Simulation summary

A N_i center in cubic diamond (carbon) (charge state -1, free-carrier scattering neglected, defect concentration 1 × 10²⁰ cm⁻³) was studied in PBEsol (partly with r2SCAN force constants) + T-matrix and Boltzmann transport (remark: the same calculation in r2SCAN missed its lab check on dopants that give free carriers; from a small supercell, whose images affect the defect strongly), where its lattice thermal conductivity at 300 K (free paths limited by boundaries to 20 nm) equals 65.8 W/(m K), its lattice thermal conductivity at 300 K (free paths limited by boundaries to 100 nm) equals 187 W/(m K) and its lattice thermal conductivity at 300 K (free paths limited by boundaries to 1000 nm) equals 417 W/(m K). gas-phase GaF(NH2) fragmenting into Ga(NH2) and atomic fluorine was studied in r2SCAN-D4//ωB97X-D3(BJ) (remark: not checked against measurements), where its bond dissociation energy at 0 K equals 3.68 eV. Within ωB97M-V/SMD//B3LYP-D4, the third transition state for Si–O bond cleavage in Si(OSiH3)2F-OSiH3 (SiO2 cluster model) by H3PO4 in water (3 further explicit waters, etchant at 1 mol/L, associative path; at this point: Si-O breaks) is found to have a Si-O Wiberg bond order (bond to the leaving group) of 0.21, an intrinsic atomic orbital charge on the central Si of 1.96 e and an intrinsic atomic orbital charge on the leaving O of -0.86 e. wurtzite ZnO doped with 16.7% Mg on the cation sites ((0001) film, +2% epitaxial strain, one Zn40Mg8O48 SQS supercell) was studied in DFT (LDA) (remark: not checked against measurements), where its electromechanical coupling kt² equals 16.1 %. Within a mean-field microkinetic model on RPBE//rev-vdW-DF2 (worse than guessing on published processes), thermal ALD of Ru on Ru(0001) from Ru(C2H5)Cp(CO)2, then H2 (doses: 10 Pa for 2 s then 100 Pa for 10 s, with 5 s purges) (remark: this model missed its lab check; the model has no sink for the precursor's carbon, so any that stays limits growth; no growth of Ru, with solid C favoured; that may be false, as this functional puts deposition too far uphill; not yet steady) is found to have a net Ru growth per cycle (100 °C) of 0.0089 atoms/nm² and a net Ru growth per cycle (200 °C) of 0.016 atoms/nm². Within rev-vdW-DF2//r2SCAN+rVV10, the etch step *NbF3 + *F → NbF4(g) (the Nb is an adatom, and takes F from the terrace) on F-covered Nb(110) (7.3 F atoms per nm² on the terrace) (1.23 nm^2 surface supercell) (remark: not checked against measurements; the open-shell product is less sure) is found to have a reaction energy (to the separated products) of 2.86 eV, a desorption energy of the gaseous product of 2.92 eV and a desorption energy of the gaseous product (from its lowest adsorbed form found) of 3.21 eV. Within DLPNO-CCSD(T)/CBS//B3LYP-D4 plus ωB97M-V/SMD solvation, the neutral aqueous hydrolysis of SiHF2-H at the Si–H bond (extra explicit H2O: 3, medium: pure water, path: associative, not the lowest found) (remark: this method missed its lab check; rough, as a constrained structure stands in for a saddle) is found to have a Gibbs energy barrier at 25 °C (largest rise from the reactants or any minimum reached first) of 80.3 kJ/mol. Within DFT (r2SCAN), an O atom (bonded to 2 In, 1 Ga and 1 Zn; 2.66 Å from the defect) at an O vacancy (charge +2; the missing O was bonded to 3 In and 1 Ga; nearest metals In at 2.0 Å, Ga at 2.2 Å, In at 2.4 Å, In at 2.8 Å and Zn at 3.5 Å) in InGaZnO4 (amorphous, low density, 4.75 g/cm³) (remark: such values missed their lab check; a learned potential made the glass) is found to have a quadrupole coupling C_Q of ¹⁷O of -1.74 MHz and a field-gradient asymmetry η of 0.83. the polar Pca2₁ phase of Hf0.5Zr0.5O2 with 3.12 cat.% Ge (unstressed, one Zr16Hf15GeO64 special quasi-random structure, single-domain, long axis labelled 1, positive 3 along the polarization relative to the fluorite parent phase) was studied in r2SCAN+rVV10 (remark: not checked against measurements), where its piezoelectric constant d33 equals -2.3 pm/V, its piezoelectric constant d31 equals -3.6 pm/V, its piezoelectric constant d32 equals -2.3 pm/V, its piezoelectric constant d15 equals -3.5 pm/V, its piezoelectric constant d24 equals 8.4 pm/V and its piezoelectric constant d33,f of a clamped film (along c) equals -4.08 pm/V. Within CCSD(T)//PBE0-D3(BJ), the gas-phase reaction Hf(NMe2)3(OH) → Hf(NMe2)3 + OH (remark: not checked against measurements) is found to have a bond dissociation enthalpy at 298 K of 557.6 kJ/mol. a single Rh adatom at an Cu-substituted B-type step of Rh(111), with every second edge atom replaced by Cu was studied in transition-state theory on PBEsol (remark: the same calculation in r2SCAN+rVV10 missed its lab check on barriers; the adatom is metastable, as it's lower once it enters or rearranges the surface; the added element's arrangement is assumed; the prefactor is assumed, and may be tenfold off), where its rate per path of descending the step by exchange (25 °C) equals 8.2e+09 s⁻¹, its rate per path of descending the step by exchange (100 °C) equals 2.5e+10 s⁻¹ and its rate per path of descending the step by exchange (250 °C) equals 9.1e+10 s⁻¹. Al-terminated RuAl(100) with subsurface interstitial N (1.4 N nm⁻², minimum-energy subsurface site no deeper than 2.15 Å) was studied in rev-vdW-DF2, where its vibrational frequency of N in the fixed host (lowest of three modes) equals 550 cm⁻¹, its vibrational frequency of N in the fixed host (middle of three modes) equals 555 cm⁻¹ and its vibrational frequency of N in the fixed host (highest of three modes) equals 641 cm⁻¹. Within ωB97M-V//r2SCAN+rVV10, the reaction Si* + F* + Hhfac(g) → Si(hfac)* + HF(g) at a top Si atom (originally bonded to 3 N and 1 F) on F/NH-terminated β-Si3N4(0001) (6.0 F/nm², 6.0 NH/nm²) (1.50 nm^2 surface supercell) (remark: not checked against measurements) is found to have a reaction energy of the ligand's uptake of 0.47 eV. Within ωB97X-D3(BJ), gaseous CF3CH2I⁻ (doublet, anion of: 1,1,1-trifluoro-2-iodoethane) is found to have a least positive Hirshfeld charge on one F atom of -0.15 e, a most positive Hirshfeld charge on one F atom of -0.11 e, a Hirshfeld charge on the C atom that bears no H of 0.16 e, a Hirshfeld charge on the CH2 group of -0.14 e, a Hirshfeld charge on the I atom of -0.65 e and a lowest Hirshfeld spin population on one F atom of 0.01. Within optB88-vdW//rev-vdW-DF2, CH2CCH adsorbed on Al-terminated θ-CuAl2(001) (remark: the same calculation in rev-vdW-DF2 missed its lab check) is found to have a formation energy (against CH4(g) and H2(g)) of 2.77 eV. Within r2SCAN-D4//ωB97X-D3(BJ), the dissociative attachment process e + RuH(PF3)3 → H⁻ + Ru(PF3)3 in the gas phase (remark: not checked against measurements; a ground state's spin is unsure) is found to have a thermochemical threshold energy at 0 K of 2.13 eV. Within r2SCAN+rVV10, an inhibitor layer of acetylacetone (enol) (bound by Hacac → C5H7O2* + ½ H2) on clean (110) facet of W (simulation cell cross-section 1.48 nm²) (remark: this method missed its lab check on layers' densities and losses; this form may be reached only by further steps) is found to have a reaction energy per added molecule (from 0 to 0.7 per nm²) of -3.42 eV, a reaction energy per added molecule (from 0.7 to 1.3 per nm²) of -3.41 eV, a reaction energy per added molecule (from 1.3 to 2 per nm²) of -3.60 eV, a reaction energy per added molecule (from 2 to 2.7 per nm²) of -2.60 eV and a reaction energy per added molecule (from 2.7 to 3.4 per nm²) of -0.14 eV. Within ωB97M-V//PBE0-D3(BJ), the gas-phase reaction Al(CH3CH(CH2)CH3)2(CH3O) → Al(CH3O) + CH3CH(CH3)CH2CH2CH(CH3)CH3 (remark: not checked against measurements) is found to have a reaction enthalpy at 298 K of 75.3 kJ/mol. Within rev-vdW-DF2, the SiHI3* → SiHI2* + I* step on the Si-terminated RhSi(011) slab (MnP prototype, axes b < a < c) (remark: this method missed its lab check; no saddle was found on the path; the top lies below the separated reactants or products) is found to have an energy of the proposed path's top above the adsorbed reactant of -0.04 eV and an energy of the proposed path's top relative to the gas-phase reactant of -0.92 eV. Ga2O3 (gallium(III) oxide) in C2/m, monoclinic (β-Ga2O3 structure type with b < c < a and β = 104°, under (001) biaxial tension, equal in-plane strains, zero out-of-plane normal stress) was studied in DFT (r2SCAN) (remark: not checked against measurements; in r2SCAN an instability sets in before the peak), where its ideal biaxial strength (first peak of the true stress) equals 27.7 GPa, its engineering biaxial strain at the peak stress equals 10 % and its ratio of the ideal strength to the biaxial modulus equals 0.075. The reaction Ge-H* + HfCl4 → Ge-HfCl3* + HCl (ligand exchange on a hydrogen-ended surface) on Ge(100)-(2×1)-H with singly H-terminated dimer atoms (periodic surface cell, 1.28 nm²) was studied in transition-state theory on ωB97M-V//r2SCAN+rVV10 (remark: not checked against measurements; the products lie above the transition state), where its log10 of the rate constant of crossing the barrier in s⁻¹ (from the adsorbed state, 300 °C) equals -1.6 and its log10 of the rate constant of crossing the barrier in s⁻¹ (from the adsorbed state, 400 °C) equals 0.6. Within ωB97M-V//PBE0-D3(BJ) in PySCF, the gas-phase reaction Al(NHMe)3 → Al(NHMe)2 + NHMe (remark: not checked against measurements) is found to have a bond dissociation enthalpy at 298 K of 421.0 kJ/mol. The reaction O(surface) + 2 HF(g) → 2 F(surface) + H2O(g) on initially bare amorphous HfO2, after replacing 2.5 O per nm² by 2 F each (1.20 nm² cell) was studied in rev-vdW-DF2//r2SCAN+rVV10 (remark: not checked against measurements; a rebuilt layer, which a real surface needn't reach; one patch of a glass that a learned potential made), where its mean reaction energy (from zero up to this coverage) equals -2.23 eV and its mean reaction energy (from 0.8 per nm² up to this coverage) equals -1.95 eV. Within B2GP-PLYP-D3(BJ)//ωB97X-D3(BJ), gaseous BMe(OtBu) (name: (tert-butoxo)(methyl)boron) (remark: not checked against measurements) is found to have a vertical ionization energy of 6.91 eV, an adiabatic ionization energy of 5.18 eV, an adiabatic electron affinity of 0.00 eV and an anion vertical detachment energy of 0.30 eV.